At the DFT-HSE06 level, orthorhombic Au2Cu3NiGa2 (Amm2) shows an energy of formation of -0.12 eV per atom.
According to DFT-PBEsol, Sr2HfH8 (C2/m) has an energy of formation of -0.27 eV per atom.
According to DFT-HSE06, tetragonal TlInAl2Po4 (P4/nbm) has an energy of formation of -0.35 eV per atom.
According to DFT-PBEsol, UZn2Ge2 (I4/mmm) has an energy of formation of -0.07 eV per atom.